Computed values

S site substituted by NO in free-standing 2D 1T-SnS2 | r2SCAN+rVV10 (remark: a lower bound, as the guest's own compounds aren't counted; not checked against measurements) | ΔHf of the neutral defect, Sn-rich, N referenced to N2 gas and O to O2 gas: -0.11 eV | ΔHf of the neutral defect, S-rich, N referenced to N2 gas and O to O2 gas: 0.58 eV
amorphous Si2N2O surface with 1.7 NH2/nm², 3.4 OH/nm² and 3.4 NH/nm², etch step (*N)(*O)2Si(NH2) + H2O(g) → (*N)(*O)Si(NH2)(OH) + *OH (H2O breaking the Si-O back bond), Si site, starting coordination 2 O (1.63, 1.64 Å) + 2 N (1.71, 1.72 Å), rupture of the 1.63 Å bond, lateral cell area 1.18 nm² | rev-vdW-DF2//r2SCAN+rVV10 (remark: not checked against measurements; its edge-sharing tetrahedra may be unusually reactive; one patch of a glass that a learned potential made; one site of one small amorphous model; the surface is metastable, as it has a lower form) | product energy minus the sum of the isolated reactant energies: 0.28 eV
the aqueous oxidation of the Ge-Ge bond of GeH3-GeH3 (a cluster model of germanium) by H2O2, 3 further explicit waters, etchant at 1 mol/L, one-step oxidation | ωB97M-V/SMD//B3LYP-D4 (remark: this method missed its lab check) | electronic energy of the transition state relative to the separated reactants (2 Ge-O bonds form, Ge-Ge breaks and O-O breaks): 124.8 kJ/mol
(101)-oriented alpha-cristobalite SiO2 with 4.9 Q3 Si-OH surface sites per nm², band of the O-H stretch of hydrogen-bonded OH bonded to Si (the 2nd highest in wavenumber of 3 such; one mode per cell) at the reacting site after the step O-SiMe3* + Sn(NMe2)4 → O-Sn(NMe2)3* + SiMe3(NMe2) (earlier: SiMe3(NMe2) binds at O-H and loses NMe2 as HNMe2), cell area 1.6 nm² | r2SCAN+rVV10 (remark: the product may have lower forms) | mean length of the bonds involved in the stretch: 0.989 Å | longitudinal Cartesian force constant between the bonded atoms: 36.9 eV/Å² | HB length (H...N): 1.86 Å
amorphous gallium-zinc oxide (1:5 Ga:Zn), Zn atom (with a share of the trapped electrons; neighbours O at 1.95, 1.99 and 1.99 Å; nearest metal Zn at 2.38 Å; 2.07 Å from the defect) at an O vacancy (charge 0; the missing O was bonded to 5 Zn; nearest metals Zn at 1.9 Å, Zn at 2.0 Å, Zn at 2.1 Å, Zn at 2.4 Å and Zn at 2.6 Å) | r2SCAN ΔSCF (remark: not checked against measurements; a learned potential made the glass) | Zn 2p XPS binding energy shift vs. the mean over Zn atoms in the defect-free film: -0.05 eV
amorphous gallium-zinc oxide (1:1 Ga:Zn), O atom (bonded to 1 Ga and 3 Zn; 3.27 Å from the defect) at an O vacancy (charge 0; the missing O was bonded to 2 Ga and 1 Zn; nearest metals Ga at 1.4 Å, Zn at 1.8 Å, Ga at 2.0 Å, Zn at 3.1 Å and Zn at 3.2 Å) | HSE06 on r2SCAN geometries (remark: such values missed their lab check; a learned potential made the glass) | ¹⁷O quadrupole coupling C_Q (eQV_zz/h): -3.73 MHz
substitutional defect Co_Hf in an unsupported 1T-HfSe2 sheet one monolayer thick | r2SCAN+rVV10 with spin–orbit coupling (remark: such values missed their lab check) | charge-state transition level (-/2-) referenced to the VBM: 0.85 eV | charge-state transition level (-/2-) under the CBM: -0.07 eV | absolute (-1/-2) transition level (vacuum level = 0): -4.87 eV
oxygen vacancy near the HfO2/GaAs(110) interface, located 4.2 Å into the amorphous HfO2 film from interface 1, the upper (110) GaAs surface, bonded to 4 Hf atoms | HISS (remark: one site in one model; includes a wider rearrangement of the stack; the same calculation in HSE06 missed its lab check) | effective U for charge state -1: 0.48 eV